Computed values

GGA-PBEsol run on tetragonal Pt2Si, at 6 GPa finished: relative change in volume ΔV/V0 = -2.450 %
GGA-PBEsol run on CdZnSe2 (P-4m2), at 4 GPa finished: relative change in volume ΔV/V0 = -5.789 %
GGA-PBEsol run on delafossite CuGaO2 (R-3m), at 15 GPa finished: relative change in volume ΔV/V0 = -7.718 %
GGA-PBEsol run on anti-CdI2-type Ta2C, at 9 GPa finished: relative change in volume ΔV/V0 = -3.032 %
r²SCAN run on 3R-LaCuO2, at 16 GPa finished: relative change in volume ΔV/V0 = -10.98 %
GGA-PBEsol run on rutile SnO2 (P42/mnm), at 8 GPa finished: relative change in volume ΔV/V0 = -3.799 %
GGA-PBEsol run on delta′-NbN (P63/mmc), at 4 GPa finished: relative change in volume ΔV/V0 = -1.137 %
PBE+D3(BJ) run on β-ZrNCl, at 4.5 GPa finished: relative change in volume ΔV/V0 = -6.805 %
r²SCAN run on TiP-type ZrAs (P63/mmc), at 8 GPa finished: relative change in volume ΔV/V0 = -5.512 %
GGA-PBEsol run on 2H-LiNbS2, at 12 GPa finished: relative change in volume ΔV/V0 = -10.26 %
GGA-PBEsol run on ScAuGe (P63mc), at 5 GPa finished: relative change in volume ΔV/V0 = -3.991 %
GGA-PBEsol run on B2AsSb (P-4m2), at 12 GPa finished: relative change in volume ΔV/V0 = -8.033 %